Calculated properties

Compound & System & Method & Remark & Thermodynamic threshold energy at 0 K [eV] \\
\hline
O⁺ fragment ion production via e⁻ + CO(OH)$_2$ → C(OH)$_2$ + O⁺ + 2e⁻ in the gas phase & parent molecule: carbonic acid & PBE0-D3(BJ)//ωB97X-D3(BJ) & - & 20.64 \\
the gas-phase dissociative electron attachment e⁻ + InMe2(nBu) → InMe(nBu)⁻ + CH3 & - & r2SCAN-D4//ωB97X-D3(BJ) & not checked against measurements & 1.22 \\
dissociative electron capture by gaseous ZrO(OH) to give Zr(OH)⁻ and atomic oxygen & - & PBE0-D3(BJ)//ωB97X-D3(BJ) & not checked against measurements & 7.10 \\
Fe⁻ + OH channel in DEA to Fe(OH) in the gas phase & - & r2SCAN-D4//ωB97X-D3(BJ) & not checked against measurements; a ground state's spin is unsure & 3.28 \\
gas-phase dissociative ionization e⁻ + GaH2(NMe3) → GaH2⁺ + NMe3 + 2 e⁻ & - & PBE0-D3(BJ)//ωB97X-D3(BJ) & not checked against measurements & 7.95 \\
gas-phase dissociative ionization e⁻ + SiH3(iBu) → SiH2(iBu) + H⁺ + 2 e⁻ & - & r2SCAN-D4//ωB97X-D3(BJ) & not checked against measurements & 17.32 \\
WSCl$_2$⁺ + Cl + 2e⁻ channel in electron ionization of gaseous WSCl$_3$ & - & B2GP-PLYP-D3(BJ)//ωB97X-D3(BJ) & not checked against measurements & 12.13 \\
gas-phase dissociative ionization e⁻ + 1-C6H12 → CH2CHCH2CH2CH2 + CH3⁺ + 2 e⁻ & parent molecule: 1-hexene & r2SCAN-D4//ωB97X-D3(BJ) & - & 13.54 \\
gas-phase ion-pair formation e⁻ + GaCl2(dmae) → GaCl(dmae)⁺ + Cl⁻ + e⁻ & dmae: 2-dimethylaminoethoxo & PBE0-D3(BJ)//ωB97X-D3(BJ) & not checked against measurements & 7.06 \\
gas-phase dissociative ionization e⁻ + SiI(NMe2) → SiI⁺ + NMe2 + 2 e⁻ & - & B2GP-PLYP-D3(BJ)//ωB97X-D3(BJ) & not checked against measurements & 11.08 \\
loss of F⁻ from C$_2$F$_5$I on gas-phase electron attachment to leave neutral CF$_2$ICF$_2$ & parent molecule: pentafluoroiodoethane & r2SCAN-D4//ωB97X-D3(BJ) & not checked against measurements & 1.76 \\
gas-phase dissociative ionization e⁻ + NiCl2(NCMe) → NiCl2⁺ + MeCN + 2 e⁻ & NCMe: acetonitrile & B2GP-PLYP-D3(BJ)//ωB97X-D3(BJ) & not checked against measurements; a ground state's spin is unsure & 12.43 \\
gas-phase dissociative electron attachment e⁻ + Ta(NtBu)(OH)2 → Ta(NtBu)(OH)⁻ + OH & - & B2GP-PLYP-D3(BJ)//ωB97X-D3(BJ) & not checked against measurements & 4.63 \\
the gas-phase ion-pair formation e⁻ + Hf(EtCp)(NMe2)2 → Hf(EtCp)(NMe2)⁺ (rearranged) + NMe2⁻ + e⁻ & - & ωB97M-V//ωB97X-D3(BJ) & not checked against measurements & 8.64 \\
dipolar dissociation (DD) channel e⁻ + TiCl$_3$(NH$_2$) → Cl⁻ + [TiCl$_2$(NH$_2$)]⁺ + e⁻ (gas phase) & - & CCSD(T)//ωB97X-D3(BJ) & not checked against measurements; some of this molecule's thresholds have a large triples correction & 8.58 \\
gas-phase dissociative ionization e⁻ + GeMe2(NMe2) → GeMe(NMe2)⁺ + CH3 + 2 e⁻ & - & ωB97M-V//ωB97X-D3(BJ) & not checked against measurements & 9.29 \\